Computed values

## p(2×2) asymmetric-dimer phase of bare Si(100), band of the symmetric C-H stretch of CH3 bonded to Si (3 modes per cell) at the reacting site after the step SiMe3(NMe2) → SiMe3* + NMe2*, in-plane cell area of 1.2 nm²
GGA-PBEsol results
remark: the product may have lower forms
harmonic wavenumber (intensity-weighted mean): 2930 cm-1

## α-cristobalite SiO₂(101) slab bearing 4.9 single silanols (≡Si-OH) per square nanometer of surface, band of the bend of OH bonded to Hf and Si (one mode per cell) at the reacting site after the step Hf-O-H* + ZrCl4 → Hf-O-ZrCl3* + HCl (earlier: HfCl4 binds at O-H and loses Cl as HCl, then H2O replaces the grafted group's Cl with OH, releasing HCl (three times)), in-plane cell area of 1.6 nm²
rev-vdW-DF2 results
remark: such values missed their lab check in r2SCAN+rVV10; the product may have lower forms
harmonic wavenumber: 1091 cm-1